delta-ZnCl<sub>2</sub> (100), reaction Zn(C2H5)* + Cl* + C2H6(g) → Zn(C2H5)2* + HCl(g) at a top Zn atom (originally bonded to 4 Cl), periodic surface cell, 1.82 nm² in area by ωB97M-V//r²SCAN+rVV10 (remark: not checked against measurements; a state may be metastable) → reaction energy of the ligand's uptake 2.20 eV
Ti (P63/mmc), H migration by the interstitial mechanism, no tunneling, in the fastest direction, nearly isotropic, under 1 bar of H2, as if the solution stayed dilute and no compound formed by RPBE + harmonic transition-state theory on rescaled r²SCAN geometries and vibrations (remark: the same calculation in r2SCAN missed its lab check on activation energies; beyond the dilute limit, so only a formal value) → log10 of the permeability in atoms/(m s) (100 °C) 16.5, log10 of the permeability in atoms/(m s) (400 °C) 17.8, log10 of the permeability in atoms/(m s) (800 °C) 18.4
monoclinic HfO<sub>2</sub>, substitutional vanadium impurity at the Hf site, charge +1, atom: Hf with 7 O at 2.03 to 2.20 Å, 3.9 Å from the defect by r²SCAN ΔSCF (remark: such values missed their lab check, which had only other elements; the frozen core may make Hf's shifts 10 to 20% too large) → core-level Hf 4f binding-energy shift (relative to the perfect crystal) 0.38 eV, initial-state part of the Hf 4f shift (relative to the perfect crystal) 0.42 eV, final-state (screening) part of the Hf 4f shift (relative to the perfect crystal) -0.04 eV
adsorbed CH<sub>3</sub>CH<sub>2</sub>CH<sub>2</sub> on N/Ti-terminated TiN(100) by rev-vdW-DF2 → net Bader charge on the adsorbate -0.53 e, work function change on adsorption (one adsorbate per 1.07 nm²) 0.30 eV, highest harmonic wavenumber of the adsorbate 2997 cm-1